Calculated properties

[HSE06 hybrid DFT] Ca2FeAlO5 [Ima2, No. 46]: phonon mean free path at which the normalized cumulative κL reaches 0.5 (BTE with HSE06, T = 300 K) = 3.9 nm, four-phonon scattering fraction for heat-carrying phonons at 300 K (BTE, HSE06) = 15.2 %
[r2SCAN+rVV10] InGa3O6 [P-1, No. 2]: magnetic moment = 0.00 Bohr magnetons per atom